Compound, Symmetry, System, Theory, Result
Co₂GePSr, "I4mm, tetragonal", "lead substitutional on germanium (Pb_{Ge}), 1 in 5", r2SCAN, a-axis length 3.787 Å; unit-cell parameter c 12.29 Å; mean distance between the dopant and its 4 nearest neighbours 2.557 Å; change in average atomic volume 2.777 %
CaHK₃O₈P₂, "C2/m, monoclinic", "neutral calcium vacancy (V_{Ca}), 60-atom cell", PBEsol, total spin moment per cell 2 μ_B; highest spin moment of any atom 0.142 μ_B